DFT results

At the WC level, neutral antisite Hg on the S sublattice (Hg$_\text{S}$) (next to 3 Cd and 1 Hg) in Cd$_7$HgS$_2$Se$_6$ [No. 156] (32-site supercell, all Δμ = 0 relative to the elemental phases) (remark: doubtful: it includes the strain energy of another functional's geometry) shows an E$_{form}$ of 3.43 eV.